DFT results

At the DFT-HSE06 level, Cu6PNbS8 (space group P-4m2) shows a D_calc of 3.487 g/cm³, a mean nearest-neighbour distance of 2.239 angstrom, a length of lattice vector a of 8.045 angstrom, a unit-cell parameter c of 5.604 angstrom and a mean radius of the first coordination shell around the copper site of 2.497 angstrom.
According to SevenNet-0 (machine-learned potential), TiMn2Ga (space group Fm-3m) (on the lattice of TiRu2Ga) has an incompressibility of 80 GPa.